Calculations on substitutional manganese on the iron site (MnFe) in tavorite-type FeSO4F (C2/c) (site fraction 1/4) with HSE06 (remark: not the ground state; doubtful: it includes the strain energy of another functional's geometry) yield a ΔE_sub of -0.12 eV.